Simulation summary

Formula; Symmetry; Method; Remark; Heat of formation [eV atom⁻¹]
barium indium telluride (Ba2InTe4); P2_1/m; DFT-HSE06; doubtful: it includes the strain energy of another functional's geometry; -1.32